Calculated properties

silicon, substitutional Mn dopant ($\mathrm{Mn_{Si}}$), charge 0, spin 3/2, about C3v symmetry, nucleus: Si with 4 Si at 2.33 to 2.36 Å, 3.96 Å from the atom with the most spin, mean of 3 alike by DD-PBE0 on HSE06 geometries (remark: may be spin-contaminated; the isotropic part lacks core polarization) → ²⁹Si a$_{iso}$ -7.85 MHz, ²⁹Si anisotropic hyperfine parameter b (with A∥ = a + 2b) -1.02 MHz
alpha-quartz silica [P3$_{2}$21, trigonal], O interstitial next to the H interstitial ($\mathrm{O_{i}}$–$\mathrm{H_{i}}$), charge 0, spin 1/2, about C1 symmetry, nucleus: Si with 4 O at 1.60 to 1.61 Å, 2.9 Å from the atom with the most spin by PBEsol on HSE06 geometries (remark: the isotropic part lacks core polarization) → ²⁹Si a$_{iso}$ 2.77 MHz, ²⁹Si anisotropic hyperfine parameter b (with A∥ = a + 2b) -0.52 MHz
4H-silicon carbide [P6$_{3}$mc, hexagonal], H interstitial next to a substitutional N impurity at the C site ($\mathrm{H_{i}}$–$\mathrm{N_{C}}$), 4H polytype, charge +1, spin 1/2, on the quasi-cubic site of C, about Cs symmetry, nucleus: Si with 4 C at 1.88 to 1.91 Å and 1 H at 2.00 Å, 2.0 Å from the atom with the most spin by PBEsol on HSE06 geometries (remark: this charge is never the stable one; the isotropic part lacks core polarization) → ²⁹Si a$_{iso}$ -50.1 MHz, ²⁹Si anisotropic hyperfine parameter b (with A∥ = a + 2b) 0.05 MHz
beta-silicon nitride [P6$_{3}$/m, hexagonal], N interstitial ($\mathrm{N_{i}}$), charge -2, spin 1/2, about C1 symmetry, nucleus: Si with 5 N at 1.76 to 1.86 Å, 1.76 Å from the atom with the most spin by DD-PBE0 on HSE06 geometries (remark: this charge is never the stable one; the isotropic part lacks core polarization) → ²⁹Si a$_{iso}$ 28.6 MHz, ²⁹Si anisotropic hyperfine parameter b (with A∥ = a + 2b) -0.70 MHz